DFT results

Task: estimate the rVV10 result for GaIn₇Se₈ (R3m).
Answer: bulk modulus 29 GPa

Q: What does PET-MAD-S 1.6 (machine-learned potential) give for Ta2VN3 (R32)?
A: The bulk modulus is 338 GPa.

Task: estimate the PBEsol result for Co₄Ni₃Ru (Pmm2).
Answer: bulk modulus 244 GPa

Task: estimate the MACE-MPA-0 (machine-learned potential) result for AuAsO4 (I-4).
Answer: bulk modulus 36 GPa

Task: estimate the PBEsol result for NbReS₂Te₂ (Imm2).
Answer: bulk modulus 62 GPa

Q: What does r2SCAN give for AlMn₆Sn₅Zr (P6̄m2) (remark: doubtful)?
A: The bulk modulus is 72 GPa.

Task: estimate the PBEsol result for Rh3CuZn2 (Cmmm).
Answer: bulk modulus 207 GPa

Task: estimate the r2SCAN result for VSn2O6 (C2/m).
Answer: bulk modulus 150 GPa

Q: What does PET-OMAD-S (machine-learned potential) give for AlCNb (P4/nmm) (remark: doubtful: the cell is unstable against strain in DFT)?
A: The bulk modulus is 155 GPa.

Q: What does SevenNet-0 (machine-learned potential) give for BeHg₃S₃Te (R3m)?
A: The bulk modulus is 42 GPa.

Q: What does SevenNet-l3i5 (machine-learned potential) give for Cu₂F₁₂SiSn (P1̄)?
A: The bulk modulus is 28 GPa.

Task: estimate the SevenNet-0 (machine-learned potential) result for As₃PPu₄ (Pm3̄m).
Answer: bulk modulus 74 GPa

Q: What does LDA give for AlCs₂F₂H₃ (Amm2)?
A: The bulk modulus is 29 GPa.

Task: estimate the PET-OMat-S (machine-learned potential) result for B₈Cr₇Mo₈Ni (Cm).
Answer: bulk modulus 270 GPa

Q: What does SevenNet-l3i5 (machine-learned potential) give for GaGe₃In₄Zn₄ (P1) (remark: doubtful: it relaxed to a cell whose proportions differ from the given one's by over 8%)?
A: The bulk modulus is 46 GPa.

Task: estimate the HSE06 result for Ba2MgAgAl4 (C2/m).
Answer: bulk modulus 38 GPa